formula, symmetry, method, net spin moment [μB per atom]
La2O6VZn, R-3, M06-SX, 0.1
Au3Cr, Pm-3m, LDA+SOC, 1.1
CuScBiCrO6, Cm, LDA+U, 0.3
AuPrSi, P6_3mc, HSE, 0.7